Relaxed structures from a DFT study of the etch step (*N)2(*NH)SiCl + HF(g) → (*N)(*NH)SiClF + *NH (HF breaking the Si-N back bond (to *N)) on β-Si3N4(0001) with 6.0 NH2 and 6.0 NH per nm²

They can include metastable forms, forms that only their symmetry keeps from distorting, and reference structures, such as a clean host or a free molecule. Many lattices were held, and may come from another functional. Learned potentials proposed many of the starting structures, and made any amorphous part.

A slab (1 Cl, 1 F, 44 H, 68 N and 45 Si atoms), relaxed in r2SCAN+rVV10 with the first 60 atoms held:
159
Lattice="13.1581 0 0 -6.5791 11.3953 0 0 0 22.5" pbc="T T F"
H 10.907 0.976 6
H 6.859 1.361 6
H 1.971 1.461 6
H 4.328 4.775 6
H 0.28 5.159 6
H 8.55 5.26 6
H -2.251 8.573 6
H 6.859 8.958 6
H 1.971 9.058 6
H 4.546 1.866 6.36
H -0.657 2.727 6.36
H 9.269 3.005 6.359
H -2.033 5.664 6.36
H 5.922 6.525 6.36
H 2.689 6.803 6.359
H 4.546 9.463 6.36
H -0.657 10.323 6.36
H -3.89 10.602 6.359
N 8.772 0 7.197
Si 10.487 0.212 7.197
Si 7.731 1.379 7.197
Si 1.52 2.207 7.197
N -0.203 2.392 7.197
N 4.609 2.426 7.197
N 8.752 2.779 7.197
N 2.193 3.798 7.197
Si 3.908 4.011 7.197
Si 1.152 5.177 7.197
Si 8.099 6.006 7.197
N -1.97 6.225 7.197
N 6.376 6.191 7.197
N 2.173 6.577 7.197
N -4.386 7.597 7.197
Si -2.672 7.809 7.197
Si 7.731 8.975 7.197
Si 1.52 9.804 7.197
N -0.203 9.989 7.197
N 4.609 10.023 7.197
N -4.406 10.375 7.197
N 4.386 0 8.649
N 10.985 1.02 8.649
N 1.97 1.372 8.649
N 6.783 1.406 8.649
Si 5.059 1.591 8.649
Si -1.152 2.42 8.649
Si 9.251 3.586 8.649
N -2.193 3.799 8.649
N 4.406 4.818 8.649
N 0.203 5.205 8.649
N 8.549 5.171 8.649
Si -1.52 5.389 8.649
Si 5.427 6.218 8.649
Si 2.672 7.384 8.649
N 4.386 7.597 8.649
N -2.173 8.617 8.649
N 1.97 8.969 8.649
N 6.782 9.003 8.649
Si 5.059 9.188 8.649
Si -1.152 10.017 8.649
Si -3.908 11.183 8.649
N 8.772 0.001 10.116
Si 10.492 0.204 10.11
Si 7.743 1.39 10.098
Si 1.5 2.207 10.097
N -0.22 2.386 10.105
N 4.615 2.414 10.095
N 8.756 2.794 10.093
Si 3.915 3.998 10.099
Si 1.157 5.193 10.103
Si 8.088 6.003 10.104
N -1.96 6.211 10.094
N 6.36 6.182 10.093
N 2.186 6.585 10.088
N 8.772 7.594 10.122
Si -2.667 7.795 10.102
Si 7.737 8.981 10.101
Si 1.505 9.81 10.097
N -0.221 9.987 10.093
N 4.62 10.015 10.09
N -4.403 10.391 10.091
N 2.192 3.798 10.176
N 6.797 1.412 11.548
Si 5.085 1.573 11.543
Si 2.681 7.418 11.532
N 1.952 8.973 11.541
N 6.796 9.001 11.547
N 10.973 1.002 11.568
N 1.991 1.384 11.553
Si -1.178 2.4 11.574
Si 9.239 3.6 11.56
N 10.958 3.796 11.64
N 4.401 4.811 11.556
N 0.212 5.211 11.553
N 8.525 5.173 11.557
Si -1.519 5.381 11.558
Si 5.424 6.224 11.554
N 4.393 7.605 11.633
N -2.18 8.599 11.553
Si 5.081 9.196 11.552
Si -1.161 9.99 11.558
Si -3.897 11.177 11.552
N -2.185 11.39 11.648
N -0.175 2.396 12.945
N 4.565 2.461 12.914
N 8.739 2.723 12.937
N 6.415 6.21 12.944
N -2.005 6.261 12.93
N 2.186 6.537 12.898
N -0.158 9.983 12.937
N 4.574 10.057 12.925
N -4.42 10.318 12.913
Si 7.729 1.347 13.012
Si 1.461 2.14 12.984
Si 3.975 4.041 13.022
Si 1.072 5.28 13.041
Si 8.119 6.001 13.032
Si -2.689 7.823 13.025
Si 7.716 8.959 13.019
Si 1.54 9.79 13.017
Si 10.477 0.226 13.056
N 2.181 11.375 13.149
N 8.764 7.594 13.174
N 2.173 3.802 13.296
H 9.493 2.689 13.626
H 6.09 6.911 13.615
H -0.517 10.629 13.639
H 4.368 1.847 13.698
H -2.296 5.634 13.679
H 2.867 6.579 13.652
H 4.252 9.424 13.654
H -3.751 10.37 13.678
H -0.565 2.775 13.878
H 2.114 3.815 14.325
N 6.724 1.291 14.424
N 8.666 5.182 14.43
N -2.252 8.714 14.434
N 6.718 8.895 14.424
N 2.095 8.967 14.426
N 10.813 1.015 14.517
N 4.352 4.898 14.451
H 8.427 4.219 14.605
H 5.313 5.184 14.579
N 0.354 5.34 14.565
H -1.273 8.896 14.603
H 6.142 9.708 14.608
H 6.21 2.127 14.665
H -0.211 6.167 14.718
H 1.728 8.057 14.664
Cl 2.056 1.304 14.79
H 11.543 1.66 14.829
H -0.157 4.503 14.936
H 7.197 0.929 15.243
H 10.066 0.988 15.195
H 2.21 9.545 15.248
F -0.882 3.148 15.259
H 3.91 4.648 15.325
H 8.804 5.714 15.276
H -2.73 8.439 15.282
H 7.226 8.633 15.26

A slab (1 Cl, 1 F, 44 H, 68 N and 45 Si atoms), relaxed in r2SCAN+rVV10 with the first 60 atoms held:
159
Lattice="13.1581 0 0 -6.5791 11.3953 0 0 0 22.5" pbc="T T F"
H 10.907 0.976 6
H 6.859 1.361 6
H 1.971 1.461 6
H 4.328 4.775 6
H 0.28 5.159 6
H 8.55 5.26 6
H -2.251 8.573 6
H 6.859 8.958 6
H 1.971 9.058 6
H 4.546 1.866 6.36
H -0.657 2.727 6.36
H 9.269 3.005 6.359
H -2.033 5.664 6.36
H 5.922 6.525 6.36
H 2.689 6.803 6.359
H 4.546 9.463 6.36
H -0.657 10.323 6.36
H -3.89 10.602 6.359
N 8.772 0 7.197
Si 10.487 0.212 7.197
Si 7.731 1.379 7.197
Si 1.52 2.207 7.197
N -0.203 2.392 7.197
N 4.609 2.426 7.197
N 8.752 2.779 7.197
N 2.193 3.798 7.197
Si 3.908 4.011 7.197
Si 1.152 5.177 7.197
Si 8.099 6.006 7.197
N -1.97 6.225 7.197
N 6.376 6.191 7.197
N 2.173 6.577 7.197
N -4.386 7.597 7.197
Si -2.672 7.809 7.197
Si 7.731 8.975 7.197
Si 1.52 9.804 7.197
N -0.203 9.989 7.197
N 4.609 10.023 7.197
N -4.406 10.375 7.197
N 4.386 0 8.649
N 10.985 1.02 8.649
N 1.97 1.372 8.649
N 6.783 1.406 8.649
Si 5.059 1.591 8.649
Si -1.152 2.42 8.649
Si 9.251 3.586 8.649
N -2.193 3.799 8.649
N 4.406 4.818 8.649
N 0.203 5.205 8.649
N 8.549 5.171 8.649
Si -1.52 5.389 8.649
Si 5.427 6.218 8.649
Si 2.672 7.384 8.649
N 4.386 7.597 8.649
N -2.173 8.617 8.649
N 1.97 8.969 8.649
N 6.782 9.003 8.649
Si 5.059 9.188 8.649
Si -1.152 10.017 8.649
Si -3.908 11.183 8.649
Si 10.482 0.19 10.09
Si 7.744 1.379 10.092
N -0.212 2.379 10.083
N 4.622 2.42 10.089
N 8.758 2.784 10.086
Si 3.912 3.999 10.097
Si 1.162 5.181 10.099
Si 8.09 6.011 10.099
N -1.958 6.208 10.095
N 6.363 6.191 10.089
N 2.177 6.587 10.09
N -4.382 7.602 10.125
Si -2.661 7.798 10.104
Si 7.741 8.997 10.101
Si 1.495 9.802 10.099
N -0.227 9.986 10.097
N 4.617 10.009 10.09
N -4.416 10.418 10.105
N 2.189 11.384 10.109
Si 1.513 2.186 10.166
N 2.195 3.792 10.181
N 10.958 0.995 11.539
N 6.808 1.388 11.54
Si 5.095 1.582 11.533
Si -1.183 2.382 11.508
Si 9.239 3.591 11.546
N 4.391 4.838 11.538
N 8.529 5.164 11.546
Si 5.422 6.232 11.544
Si 2.668 7.41 11.54
N 6.783 8.978 11.539
Si 5.076 9.189 11.55
N 4.381 0.011 11.647
N 10.96 3.783 11.631
N 0.215 5.194 11.553
Si -1.516 5.37 11.552
N 4.381 7.606 11.644
N -2.166 8.591 11.558
N 1.947 8.974 11.551
Si -1.176 10.007 11.56
Si -3.929 11.222 11.586
N 1.949 1.415 11.684
N -0.195 2.37 12.876
N 4.69 2.521 12.895
N 8.74 2.719 12.926
N -2.015 6.24 12.931
N 6.415 6.201 12.933
N 2.165 6.526 12.91
N -0.164 10.008 12.937
N 4.574 10.056 12.932
N -4.419 10.252 12.887
Si 10.476 0.224 13.016
Si 7.722 1.35 13.012
Si 4.013 4.053 13.005
Si 1.094 5.225 13.026
Si 8.114 5.981 13.017
Si -2.689 7.816 13.021
Si 7.712 8.919 13.002
Si 1.53 9.799 13.019
N 8.767 7.562 13.175
N 2.193 11.385 13.175
Si 1.436 2.131 13.308
N 2.23 3.803 13.346
H 4.405 1.897 13.648
H 9.487 2.697 13.621
H -0.715 2.778 13.643
H -2.428 5.612 13.622
H 2.867 6.546 13.649
H 6.097 6.901 13.609
H 4.183 9.42 13.628
H -0.522 10.659 13.636
H -3.771 10.326 13.665
N 10.906 1.117 14.436
N 6.745 1.283 14.435
H 2.225 3.896 14.371
N 4.377 4.928 14.442
N 8.668 5.146 14.422
N -2.242 8.69 14.432
N 6.71 8.844 14.411
N 2.089 8.966 14.425
N 0.29 5.26 14.525
Cl 2.805 1.021 14.649
H 8.345 4.201 14.576
H 5.343 5.202 14.559
H -0.482 5.907 14.607
H 1.723 8.044 14.623
H -1.268 8.898 14.594
H 6.087 9.627 14.558
H 11.878 1.206 14.704
H 6.153 2.066 14.668
F 0.819 2.527 14.949
H 0.117 4.388 15.009
H 10.344 0.879 15.243
H 7.215 0.925 15.256
H 3.992 4.581 15.312
H 8.642 5.692 15.273
H -2.725 8.443 15.285
H 7.234 8.653 15.257
H 2.11 9.53 15.265

A slab (1 Cl, 1 F, 44 H, 68 N and 45 Si atoms), relaxed in r2SCAN+rVV10 with the first 60 atoms held:
159
Lattice="13.1581 0 0 -6.5791 11.3953 0 0 0 22.5" pbc="T T F"
H 10.907 0.976 6
H 6.859 1.361 6
H 1.971 1.461 6
H 4.328 4.775 6
H 0.28 5.159 6
H 8.55 5.26 6
H -2.251 8.573 6
H 6.859 8.958 6
H 1.971 9.058 6
H 4.546 1.866 6.36
H -0.657 2.727 6.36
H 9.269 3.005 6.359
H -2.033 5.664 6.36
H 5.922 6.525 6.36
H 2.689 6.803 6.359
H 4.546 9.463 6.36
H -0.657 10.323 6.36
H -3.89 10.602 6.359
N 8.772 0 7.197
Si 10.487 0.212 7.197
Si 7.731 1.379 7.197
Si 1.52 2.207 7.197
N -0.203 2.392 7.197
N 4.609 2.426 7.197
N 8.752 2.779 7.197
N 2.193 3.798 7.197
Si 3.908 4.011 7.197
Si 1.152 5.177 7.197
Si 8.099 6.006 7.197
N -1.97 6.225 7.197
N 6.376 6.191 7.197
N 2.173 6.577 7.197
N -4.386 7.597 7.197
Si -2.672 7.809 7.197
Si 7.731 8.975 7.197
Si 1.52 9.804 7.197
N -0.203 9.989 7.197
N 4.609 10.023 7.197
N -4.406 10.375 7.197
N 4.386 0 8.649
N 10.985 1.02 8.649
N 1.97 1.372 8.649
N 6.783 1.406 8.649
Si 5.059 1.591 8.649
Si -1.152 2.42 8.649
Si 9.251 3.586 8.649
N -2.193 3.799 8.649
N 4.406 4.818 8.649
N 0.203 5.205 8.649
N 8.549 5.171 8.649
Si -1.52 5.389 8.649
Si 5.427 6.218 8.649
Si 2.672 7.384 8.649
N 4.386 7.597 8.649
N -2.173 8.617 8.649
N 1.97 8.969 8.649
N 6.782 9.003 8.649
Si 5.059 9.188 8.649
Si -1.152 10.017 8.649
Si -3.908 11.183 8.649
Si 10.508 0.203 10.112
Si 7.746 1.379 10.095
Si 1.506 2.195 10.132
N -0.218 2.407 10.103
N 4.62 2.417 10.09
N 8.747 2.789 10.085
Si 3.913 3.997 10.098
Si 1.157 5.186 10.094
Si 8.076 6.009 10.1
N -1.972 6.221 10.078
N 6.349 6.186 10.099
N 2.184 6.582 10.088
N 8.767 7.595 10.12
Si -2.671 7.803 10.1
Si 7.735 8.981 10.1
Si 1.511 9.802 10.103
N -0.212 9.988 10.09
N 4.627 10.01 10.099
N -4.388 10.375 10.091
N 2.207 11.391 10.133
N 2.193 3.789 10.176
N 6.81 1.41 11.548
Si 5.098 1.579 11.533
Si -1.198 2.474 11.539
Si 9.208 3.613 11.541
N 0.19 5.212 11.516
Si -1.532 5.4 11.535
N -2.167 8.594 11.549
Si -3.88 11.165 11.55
N 4.408 0.005 11.616
N 11.008 1.02 11.57
N 1.923 1.334 11.6
N 10.91 3.829 11.59
N 4.389 4.8 11.558
N 8.493 5.174 11.553
Si 5.409 6.207 11.565
Si 2.658 7.387 11.557
N 1.951 8.965 11.556
N 6.799 9.002 11.555
Si 5.08 9.179 11.562
Si -1.159 9.992 11.552
N 4.377 7.592 11.658
N 4.599 2.452 12.909
N -0.229 2.722 12.941
N 8.736 2.73 12.927
N -2.009 6.263 12.915
N 2.137 6.475 12.909
N -0.15 10.018 12.932
N 4.559 10.044 12.935
N -4.284 10.231 12.908
Si 10.487 0.221 13.023
Si 7.726 1.357 13.017
Si 3.916 3.996 13.003
Si 1.058 5.148 12.998
Si 8.105 5.999 13.026
N 6.402 6.203 12.958
Si -2.69 7.826 13.035
Si 7.743 8.954 13.015
Si 1.543 9.803 13.019
Si 1.253 1.859 13.113
N 8.779 0.001 13.181
N 8.763 7.578 13.155
N 2.147 3.719 13.256
F 0.433 0.486 13.612
H 4.289 1.825 13.645
H 2.858 6.444 13.63
H 6.078 6.905 13.626
H 4.151 9.411 13.625
H -0.505 10.673 13.627
H -0.872 2.518 13.712
H 9.44 2.806 13.655
H -2.34 5.644 13.652
H -4.07 10.693 13.785
H 2.114 3.746 14.282
N 6.733 1.294 14.43
N 4.298 4.884 14.425
N 8.671 5.172 14.432
N 6.758 8.922 14.425
N 2.102 8.959 14.415
N 10.974 1.083 14.457
H 5.265 5.166 14.53
N 0.3 5.264 14.537
N -2.151 8.478 14.532
H -1.179 8.764 14.54
H 6.122 2.074 14.626
H 1.784 8.012 14.571
H 6.146 9.713 14.567
H 8.262 4.279 14.666
H -0.211 6.128 14.679
H 11.902 0.842 14.788
H -0.313 4.502 14.795
Cl 2.387 1.51 15.003
H -2.707 9.212 14.951
H 10.311 1.003 15.217
H 8.771 5.762 15.248
H 7.202 0.976 15.268
H 3.905 4.568 15.302
H 7.261 8.693 15.274
H 2.106 9.49 15.275

A slab (1 Cl, 1 F, 44 H, 68 N and 45 Si atoms), relaxed in r2SCAN+rVV10 with the first 60 atoms held:
159
Lattice="13.1581 0 0 -6.5791 11.3953 0 0 0 22.5" pbc="T T F"
H 10.907 0.976 6
H 6.859 1.361 6
H 1.971 1.461 6
H 4.328 4.775 6
H 0.28 5.159 6
H 8.55 5.26 6
H -2.251 8.573 6
H 6.859 8.958 6
H 1.971 9.058 6
H 4.546 1.866 6.36
H -0.657 2.727 6.36
H 9.269 3.005 6.359
H -2.033 5.664 6.36
H 5.922 6.525 6.36
H 2.689 6.803 6.359
H 4.546 9.463 6.36
H -0.657 10.323 6.36
H -3.89 10.602 6.359
N 8.772 0 7.197
Si 10.487 0.212 7.197
Si 7.731 1.379 7.197
Si 1.52 2.207 7.197
N -0.203 2.392 7.197
N 4.609 2.426 7.197
N 8.752 2.779 7.197
N 2.193 3.798 7.197
Si 3.908 4.011 7.197
Si 1.152 5.177 7.197
Si 8.099 6.006 7.197
N -1.97 6.225 7.197
N 6.376 6.191 7.197
N 2.173 6.577 7.197
N -4.386 7.597 7.197
Si -2.672 7.809 7.197
Si 7.731 8.975 7.197
Si 1.52 9.804 7.197
N -0.203 9.989 7.197
N 4.609 10.023 7.197
N -4.406 10.375 7.197
N 4.386 0 8.649
N 10.985 1.02 8.649
N 1.97 1.372 8.649
N 6.783 1.406 8.649
Si 5.059 1.591 8.649
Si -1.152 2.42 8.649
Si 9.251 3.586 8.649
N -2.193 3.799 8.649
N 4.406 4.818 8.649
N 0.203 5.205 8.649
N 8.549 5.171 8.649
Si -1.52 5.389 8.649
Si 5.427 6.218 8.649
Si 2.672 7.384 8.649
N 4.386 7.597 8.649
N -2.173 8.617 8.649
N 1.97 8.969 8.649
N 6.782 9.003 8.649
Si 5.059 9.188 8.649
Si -1.152 10.017 8.649
Si -3.908 11.183 8.649
N 8.776 0.011 10.125
Si 10.498 0.205 10.106
Si 7.739 1.397 10.1
Si 1.49 2.193 10.136
N -0.232 2.403 10.103
N 4.603 2.411 10.091
N 8.756 2.8 10.094
Si 3.91 4 10.112
Si 1.158 5.184 10.114
Si 8.083 6.005 10.099
N -1.957 6.218 10.089
N 6.362 6.195 10.086
N 2.185 6.585 10.093
N 8.774 7.588 10.133
Si -2.665 7.799 10.098
Si 7.735 8.969 10.099
Si 1.513 9.818 10.092
N -0.209 9.992 10.083
N 4.626 10.018 10.093
N -4.358 10.333 10.063
N 2.189 3.781 10.177
Si 5.075 1.593 11.547
Si -1.212 2.456 11.547
Si 5.421 6.221 11.546
Si 2.67 7.43 11.537
N -2.151 8.596 11.55
N 1.947 8.993 11.542
Si -1.138 9.995 11.545
Si -3.843 11.109 11.511
N 10.985 1.017 11.564
N 1.869 1.221 11.558
N 6.791 1.44 11.551
Si 9.225 3.616 11.556
N 10.94 3.834 11.636
N 4.423 4.809 11.561
N 0.221 5.241 11.573
N 8.52 5.183 11.555
Si -1.501 5.407 11.554
N 4.39 7.605 11.624
N 6.805 9.037 11.562
Si 5.076 9.193 11.562
N -2.16 11.392 11.615
N 4.518 2.446 12.914
N -0.181 2.501 12.909
N 8.742 2.74 12.939
N -2.02 6.254 12.939
N 6.435 6.252 12.912
N 2.161 6.614 12.939
N -0.158 10.012 12.935
N 4.47 10.019 12.92
N -4.296 10.273 12.917
Si 10.459 0.225 13.025
Si 0.973 1.291 12.999
Si 7.711 1.379 13.017
Si 1.149 5.247 13.046
Si 8.117 6.023 13.015
Si -2.67 7.83 13.02
Si 7.743 8.967 13.027
Si 1.536 9.816 13.013
Si 3.973 4.063 13.055
F 0.033 0.018 13.22
N 8.75 0.016 13.174
N -4.37 7.602 13.183
N 2.288 4.018 13.346
H 4.128 1.813 13.605
H 9.51 2.672 13.61
H -0.309 3.255 13.583
H -2.479 5.618 13.595
H 2.927 6.561 13.608
H 6.069 6.885 13.622
H 4.035 9.382 13.587
H -3.538 10.21 13.597
H -0.503 10.69 13.615
H 2.026 3.321 14.027
N 10.833 1.145 14.44
N 6.693 1.312 14.414
N 0.112 5.119 14.424
N 8.669 5.187 14.422
N -2.218 8.722 14.428
N 6.738 8.886 14.423
N 2.084 9.004 14.438
H 6.037 2.07 14.548
N 4.564 4.887 14.452
H -0.637 5.791 14.514
H 8.38 4.227 14.556
H 5.555 5.007 14.604
H 1.755 8.062 14.599
H -1.237 8.911 14.581
H 6.08 9.64 14.566
H 11.785 1.395 14.656
Cl 1.922 1.315 14.872
H 10.338 0.846 15.27
H 7.178 1.092 15.274
H 4.065 4.685 15.307
H 0.593 4.972 15.302
H 8.627 5.72 15.28
H -2.684 8.438 15.28
H 7.228 8.662 15.279
H 2.044 9.564 15.279

A slab (1 Cl, 1 F, 44 H, 68 N and 45 Si atoms), relaxed in r2SCAN+rVV10 with the first 60 atoms held:
159
Lattice="13.1581 0 0 -6.5791 11.3953 0 0 0 22.5" pbc="T T F"
H 10.907 0.976 6
H 6.859 1.361 6
H 1.971 1.461 6
H 4.328 4.775 6
H 0.28 5.159 6
H 8.55 5.26 6
H -2.251 8.573 6
H 6.859 8.958 6
H 1.971 9.058 6
H 4.546 1.866 6.36
H -0.657 2.727 6.36
H 9.269 3.005 6.359
H -2.033 5.664 6.36
H 5.922 6.525 6.36
H 2.689 6.803 6.359
H 4.546 9.463 6.36
H -0.657 10.323 6.36
H -3.89 10.602 6.359
N 8.772 0 7.197
Si 10.487 0.212 7.197
Si 7.731 1.379 7.197
Si 1.52 2.207 7.197
N -0.203 2.392 7.197
N 4.609 2.426 7.197
N 8.752 2.779 7.197
N 2.193 3.798 7.197
Si 3.908 4.011 7.197
Si 1.152 5.177 7.197
Si 8.099 6.006 7.197
N -1.97 6.225 7.197
N 6.376 6.191 7.197
N 2.173 6.577 7.197
N -4.386 7.597 7.197
Si -2.672 7.809 7.197
Si 7.731 8.975 7.197
Si 1.52 9.804 7.197
N -0.203 9.989 7.197
N 4.609 10.023 7.197
N -4.406 10.375 7.197
N 4.386 0 8.649
N 10.985 1.02 8.649
N 1.97 1.372 8.649
N 6.783 1.406 8.649
Si 5.059 1.591 8.649
Si -1.152 2.42 8.649
Si 9.251 3.586 8.649
N -2.193 3.799 8.649
N 4.406 4.818 8.649
N 0.203 5.205 8.649
N 8.549 5.171 8.649
Si -1.52 5.389 8.649
Si 5.427 6.218 8.649
Si 2.672 7.384 8.649
N 4.386 7.597 8.649
N -2.173 8.617 8.649
N 1.97 8.969 8.649
N 6.782 9.003 8.649
Si 5.059 9.188 8.649
Si -1.152 10.017 8.649
Si -3.908 11.183 8.649
N 8.773 0.001 10.124
Si 10.493 0.2 10.101
Si 7.74 1.389 10.099
Si 1.507 2.21 10.099
N -0.218 2.388 10.098
N 4.616 2.414 10.095
N 8.759 2.793 10.094
N 2.194 3.799 10.126
Si 3.913 4.001 10.098
Si 1.157 5.189 10.102
Si 8.085 6.005 10.102
N -1.965 6.209 10.092
N 6.359 6.189 10.095
N 2.182 6.589 10.096
N 8.772 7.595 10.126
Si -2.666 7.795 10.101
Si 7.738 8.984 10.1
Si 1.506 9.807 10.103
N -0.219 9.988 10.094
N 4.62 10.012 10.092
N -4.404 10.392 10.092
Si 5.079 1.575 11.547
N 6.794 9.003 11.55
N 10.989 1.001 11.555
N 1.959 1.379 11.564
N 6.795 1.415 11.552
Si -1.171 2.407 11.557
Si 9.24 3.601 11.558
N 10.96 3.797 11.648
N 4.415 4.804 11.559
N 0.21 5.206 11.55
N 8.519 5.171 11.559
Si -1.508 5.385 11.555
Si 5.417 6.217 11.556
Si 2.667 7.409 11.552
N 4.386 7.602 11.643
N -2.172 8.596 11.554
N 1.959 8.982 11.555
Si 5.078 9.188 11.553
Si -1.164 9.996 11.557
Si -3.912 11.188 11.556
N -2.193 11.39 11.644
N -0.168 2.418 12.948
N 4.554 2.444 12.925
N 8.746 2.722 12.937
N -2.02 6.252 12.933
N 2.157 6.531 12.917
N -0.157 9.999 12.935
N 4.571 10.053 12.933
N -4.415 10.313 12.918
Si 10.477 0.225 13.021
Si 7.725 1.353 13.015
Si 1.514 2.243 12.985
Si 3.883 4.01 12.993
Si 1.129 5.179 13.021
Si 8.112 6.005 13.024
N 6.406 6.224 12.955
Si -2.688 7.825 13.022
Si 7.72 8.96 13.017
Si 1.536 9.798 13.03
N 2.188 3.81 13.14
N 8.765 7.592 13.176
N 2.194 11.391 13.173
H 9.507 2.673 13.618
H -0.501 3.093 13.641
H -2.423 5.62 13.625
H 6.11 6.966 13.598
H 4.173 9.415 13.624
H -0.52 10.636 13.643
H 4.274 1.808 13.665
H -3.749 10.374 13.683
H 2.691 6.732 13.756
N 10.908 1.129 14.426
N 6.725 1.285 14.425
N 0.151 5.085 14.433
H 5.385 5.136 14.363
N 8.672 5.171 14.425
N -2.243 8.713 14.433
N 6.714 8.874 14.418
N 2.1 9.015 14.449
N 4.437 4.771 14.492
H 11.888 1.306 14.599
H 6.133 2.08 14.62
H 8.384 4.212 14.559
H -0.516 5.835 14.56
H -1.259 8.872 14.599
H 6.082 9.648 14.572
Cl 2.025 1.322 14.801
H 1.826 8.094 14.756
H 4.469 4.053 15.214
H 3.58 5.727 15.202
H 2.29 9.612 15.24
H 10.436 0.842 15.274
H 7.204 0.978 15.262
H 0.708 4.963 15.273
H 8.629 5.7 15.286
H -2.714 8.42 15.279
H 7.217 8.65 15.268
F 2.939 6.342 15.714

A slab (1 Cl, 1 F, 44 H, 68 N and 45 Si atoms), relaxed in r2SCAN+rVV10 with the first 60 atoms held:
159
Lattice="13.1581 0 0 -6.5791 11.3953 0 0 0 22.5" pbc="T T F"
H 10.907 0.976 6
H 6.859 1.361 6
H 1.971 1.461 6
H 4.328 4.775 6
H 0.28 5.159 6
H 8.55 5.26 6
H -2.251 8.573 6
H 6.859 8.958 6
H 1.971 9.058 6
H 4.546 1.866 6.36
H -0.657 2.727 6.36
H 9.269 3.005 6.359
H -2.033 5.664 6.36
H 5.922 6.525 6.36
H 2.689 6.803 6.359
H 4.546 9.463 6.36
H -0.657 10.323 6.36
H -3.89 10.602 6.359
N 8.772 0 7.197
Si 10.487 0.212 7.197
Si 7.731 1.379 7.197
Si 1.52 2.207 7.197
N -0.203 2.392 7.197
N 4.609 2.426 7.197
N 8.752 2.779 7.197
N 2.193 3.798 7.197
Si 3.908 4.011 7.197
Si 1.152 5.177 7.197
Si 8.099 6.006 7.197
N -1.97 6.225 7.197
N 6.376 6.191 7.197
N 2.173 6.577 7.197
N -4.386 7.597 7.197
Si -2.672 7.809 7.197
Si 7.731 8.975 7.197
Si 1.52 9.804 7.197
N -0.203 9.989 7.197
N 4.609 10.023 7.197
N -4.406 10.375 7.197
N 4.386 0 8.649
N 10.985 1.02 8.649
N 1.97 1.372 8.649
N 6.783 1.406 8.649
Si 5.059 1.591 8.649
Si -1.152 2.42 8.649
Si 9.251 3.586 8.649
N -2.193 3.799 8.649
N 4.406 4.818 8.649
N 0.203 5.205 8.649
N 8.549 5.171 8.649
Si -1.52 5.389 8.649
Si 5.427 6.218 8.649
Si 2.672 7.384 8.649
N 4.386 7.597 8.649
N -2.173 8.617 8.649
N 1.97 8.969 8.649
N 6.782 9.003 8.649
Si 5.059 9.188 8.649
Si -1.152 10.017 8.649
Si -3.908 11.183 8.649
N 8.773 0 10.128
Si 10.493 0.198 10.101
Si 7.74 1.389 10.101
Si 1.507 2.212 10.093
N -0.218 2.387 10.098
N 4.614 2.413 10.095
N 8.761 2.792 10.094
N 2.191 3.8 10.126
Si 3.913 4.001 10.101
Si 1.157 5.193 10.103
Si 8.085 6.007 10.102
N -1.963 6.211 10.093
N 6.36 6.189 10.094
N 2.18 6.592 10.095
N -4.386 7.597 10.127
Si -2.665 7.797 10.102
Si 7.737 8.985 10.102
Si 1.506 9.805 10.102
N -0.219 9.99 10.094
N 4.618 10.01 10.094
N -4.403 10.392 10.093
N 4.387 0.001 11.648
N 10.988 1 11.557
N 1.963 1.378 11.557
N 6.797 1.415 11.554
Si 5.079 1.586 11.552
Si -1.173 2.405 11.554
Si 9.244 3.604 11.555
N -2.193 3.798 11.648
N 4.407 4.804 11.553
N 0.213 5.22 11.555
N 8.532 5.176 11.554
Si -1.507 5.389 11.557
Si 5.417 6.207 11.557
Si 2.668 7.403 11.556
N 4.386 7.597 11.646
N -2.169 8.6 11.554
N 1.952 8.975 11.555
N 6.793 9.009 11.552
Si 5.076 9.183 11.556
Si -1.163 10.003 11.556
Si -3.908 11.187 11.556
N -0.163 2.419 12.943
N 4.567 2.466 12.926
N 8.751 2.726 12.935
N 6.42 6.211 12.938
N -2.018 6.255 12.936
N 2.171 6.532 12.938
N -0.157 10.014 12.936
N 4.562 10.05 12.934
N -4.414 10.318 12.922
Si 10.475 0.224 13.023
Si 7.725 1.363 13.018
Si 1.519 2.262 12.956
Si 3.906 4.039 13.025
Si 1.134 5.181 13.024
Si 8.116 6.007 13.02
Si -2.685 7.829 13.021
Si 7.718 8.959 13.019
Si 1.537 9.804 13.021
N 8.769 -0.001 13.181
N 2.194 3.812 13.153
N 8.769 7.597 13.177
H 9.507 2.684 13.621
H -0.494 3.104 13.627
H -2.435 5.623 13.621
H 2.923 6.49 13.627
H 6.079 6.885 13.625
H 4.166 9.416 13.628
H -0.515 10.666 13.633
H 4.368 1.849 13.706
H -3.721 10.344 13.667
N 10.913 1.129 14.426
N 6.729 1.313 14.434
N 4.318 4.918 14.437
N 0.149 5.076 14.429
N 8.684 5.176 14.423
N -2.241 8.722 14.429
N 6.717 8.884 14.424
N 2.097 8.976 14.428
H 11.894 1.309 14.589
H 6.177 2.133 14.644
H 8.374 4.224 14.563
H 5.284 5.148 14.613
H -0.537 5.804 14.577
H 1.784 8.027 14.578
H -1.257 8.896 14.582
H 6.085 9.66 14.57
Cl 2.005 1.297 14.802
H 10.453 0.832 15.277
H 7.221 1.001 15.262
H 3.804 4.686 15.278
H 0.65 4.847 15.28
H 8.629 5.712 15.28
H -2.696 8.416 15.28
H 7.229 8.679 15.273
H 2.068 9.516 15.283
H 2.132 3.031 15.901
F 2.197 3.812 16.432
